DFT results

crystal	symmetry	functional	enthalpy of mixing ΔH<sub>mix</sub> with respect to pure Fd-3m germanium and Fd-3m tin [meV/atom]
ordered Sn<sub>0.375</sub>Ge<sub>0.625</sub>	P-43m	GFN1-xTB (tight binding)	-183.0